Calculated properties

Task: estimate the r2SCAN result for CuPd$_5$ (space group P-62m).
Answer: volume 14 Å³/atom

Q: What does TM give for TiY$_3$Ca$_2$O$_8$ (space group Cm)?
A: The density of states within about 0.4 eV of the Fermi level is 0.130 states/eV per atom.